DFT results

Crystal & Symmetry & Theory & Remark & Highest zone-center phonon frequency [cm⁻¹] \\
\hline
Ti$_{3}$VCN$_{3}$ & Pmm2 & SevenNet-l3i5 (machine-learned potential) & without LO-TO splitting & 621 \\